First-principles data

| Crystal | Space group | Theory | Result |
|---|---|---|---|
| C12H14N4S2 | P-1 | r2SCAN+rVV10 | mean phonon frequency ⟨ω⟩ for C atoms 826 1/cm; mean phonon frequency ⟨ω⟩ for H atoms 1672 1/cm; mean phonon frequency ⟨ω⟩ for N atoms 679 1/cm; mean phonon frequency ⟨ω⟩ for S atoms 309 1/cm |
| Fr3V2Br9 | P6_3/mmc | r2SCAN+U+rVV10 | mean phonon frequency ⟨ω⟩ for Fr atoms 43 1/cm; mean phonon frequency ⟨ω⟩ for V atoms 216 1/cm; mean phonon frequency ⟨ω⟩ for Br atoms 102 1/cm |
| BBN | Cmc2_1 | r2SCAN | mean phonon frequency ⟨ω⟩ for Ba atoms 125 1/cm; mean phonon frequency ⟨ω⟩ for Bi atoms 98 1/cm; mean phonon frequency ⟨ω⟩ for Nb atoms 250 1/cm; mean phonon frequency ⟨ω⟩ for O atoms 393 1/cm |
| SrO2 | C2/c | r2SCAN | mean phonon frequency ⟨ω⟩ for Sr atoms 145 1/cm; mean phonon frequency ⟨ω⟩ for O atoms 363 1/cm |
| BaCe(CO3)2F | R-3m | r2SCAN+U | mean phonon frequency ⟨ω⟩ for Ba atoms 84 1/cm; mean phonon frequency ⟨ω⟩ for Ce atoms 131 1/cm; mean phonon frequency ⟨ω⟩ for C atoms 1015 1/cm; mean phonon frequency ⟨ω⟩ for O atoms 498 1/cm; mean phonon frequency ⟨ω⟩ for F atoms 194 1/cm |
| δ-manganese(II) orthogermanate | - | r2SCAN+U | mean phonon frequency ⟨ω⟩ for Mn atoms 198 1/cm; mean phonon frequency ⟨ω⟩ for Ge atoms 272 1/cm; mean phonon frequency ⟨ω⟩ for O atoms 447 1/cm |
| Bi6CoO8(SO4)2 | C2 | r2SCAN+U | mean phonon frequency ⟨ω⟩ for Bi atoms 108 1/cm; mean phonon frequency ⟨ω⟩ for Co atoms 193 1/cm; mean phonon frequency ⟨ω⟩ for S atoms 660 1/cm; mean phonon frequency ⟨ω⟩ for O atoms 432 1/cm |
| C16H24Mn2N2O10 | P-1 | r2SCAN+rVV10 | mean phonon frequency ⟨ω⟩ for N atoms 791 1/cm; mean phonon frequency ⟨ω⟩ for H atoms 1660 1/cm; mean phonon frequency ⟨ω⟩ for Mn atoms 200 1/cm; mean phonon frequency ⟨ω⟩ for C atoms 863 1/cm; mean phonon frequency ⟨ω⟩ for O atoms 491 1/cm |
| TiV3O8 | P1 | r2SCAN+U | mean phonon frequency ⟨ω⟩ for Ti atoms 337 1/cm; mean phonon frequency ⟨ω⟩ for V atoms 326 1/cm; mean phonon frequency ⟨ω⟩ for O atoms 441 1/cm |
| KSbO3-type La3Ir3O11 | - | r2SCAN | mean phonon frequency ⟨ω⟩ for La atoms 129 1/cm; mean phonon frequency ⟨ω⟩ for Ir atoms 190 1/cm; mean phonon frequency ⟨ω⟩ for O atoms 430 1/cm |
| CuCoGaF6 | P-31c | r2SCAN+U | phonon band centre 260 1/cm; Debye temperature ΘD based on the mean phonon frequency ⟨ω⟩ 499 K; widest phononic band gap 9 1/cm; vibrational energy at 0 K 48.4 meV per atom; isochoric specific heat capacity (298 K) 0.628 kJ/(kg K) |
| K2S3O6 | Pnma | r2SCAN | mean phonon frequency ⟨ω⟩ for K atoms 113 1/cm; mean phonon frequency ⟨ω⟩ for S atoms 502 1/cm; mean phonon frequency ⟨ω⟩ for O atoms 475 1/cm |
| PtGeSe4 | C2/m | r2SCAN+rVV10 | mean phonon frequency ⟨ω⟩ for Pt atoms 151 1/cm; mean phonon frequency ⟨ω⟩ for Ge atoms 172 1/cm; mean phonon frequency ⟨ω⟩ for Se atoms 164 1/cm |
| K2Sn2Se5 | C2/c | r2SCAN+rVV10 | mean phonon frequency ⟨ω⟩ for K atoms 101 1/cm; mean phonon frequency ⟨ω⟩ for Sn atoms 136 1/cm; mean phonon frequency ⟨ω⟩ for Se atoms 128 1/cm |
| copper(II) selenate | C2/c | r2SCAN | mean phonon frequency ⟨ω⟩ for Cu atoms 206 1/cm; mean phonon frequency ⟨ω⟩ for Se atoms 331 1/cm; mean phonon frequency ⟨ω⟩ for O atoms 461 1/cm |
| Ag2MgSnTe4 | I-42m | r2SCAN+rVV10 | mean phonon frequency ⟨ω⟩ for Ag atoms 80 1/cm; mean phonon frequency ⟨ω⟩ for Mg atoms 216 1/cm; mean phonon frequency ⟨ω⟩ for Sn atoms 128 1/cm; mean phonon frequency ⟨ω⟩ for Te atoms 103 1/cm |
| La2ZrO5 | Pnma | r2SCAN | mean phonon frequency ⟨ω⟩ for La atoms 131 1/cm; mean phonon frequency ⟨ω⟩ for Zr atoms 226 1/cm; mean phonon frequency ⟨ω⟩ for O atoms 370 1/cm |
| Mg2ZnBi2 | Ibam | r2SCAN+rVV10 | mean phonon frequency ⟨ω⟩ for Mg atoms 166 1/cm; mean phonon frequency ⟨ω⟩ for Zn atoms 114 1/cm; mean phonon frequency ⟨ω⟩ for Bi atoms 68 1/cm |
| Ag2CdSiSe4 | I-42m | r2SCAN+rVV10 | mean phonon frequency ⟨ω⟩ for Ag atoms 74 1/cm; mean phonon frequency ⟨ω⟩ for Cd atoms 92 1/cm; mean phonon frequency ⟨ω⟩ for Si atoms 351 1/cm; mean phonon frequency ⟨ω⟩ for Se atoms 151 1/cm |
| Ag2Pt3O8 | C2/m | r2SCAN | phonon band centre 346 1/cm; Debye temperature ΘD based on the mean phonon frequency ⟨ω⟩ 664 K; widest phononic band gap 70 1/cm; vibrational energy at 0 K 64.4 meV per atom; isochoric specific heat capacity (298 K) 0.268 kJ/(kg K) |
| TiNiSi-type LaPtSn | Pnma | r2SCAN | mean phonon frequency ⟨ω⟩ for La atoms 97 1/cm; mean phonon frequency ⟨ω⟩ for Pt atoms 77 1/cm; mean phonon frequency ⟨ω⟩ for Sn atoms 126 1/cm |
| Ba6Te3SeS2 | C2/m | r2SCAN+rVV10 | mean phonon frequency ⟨ω⟩ for Ba atoms 84 1/cm; mean phonon frequency ⟨ω⟩ for Te atoms 87 1/cm; mean phonon frequency ⟨ω⟩ for Se atoms 107 1/cm; mean phonon frequency ⟨ω⟩ for S atoms 161 1/cm |
| johannsenite (CaMnSi2O6) | - | r2SCAN+U | mean phonon frequency ⟨ω⟩ for Ca atoms 205 1/cm; mean phonon frequency ⟨ω⟩ for Mn atoms 201 1/cm; mean phonon frequency ⟨ω⟩ for Si atoms 581 1/cm; mean phonon frequency ⟨ω⟩ for O atoms 495 1/cm |
| Ca3SiO | Pnma | r2SCAN | mean phonon frequency ⟨ω⟩ for Ca atoms 184 1/cm; mean phonon frequency ⟨ω⟩ for Si atoms 197 1/cm; mean phonon frequency ⟨ω⟩ for O atoms 354 1/cm |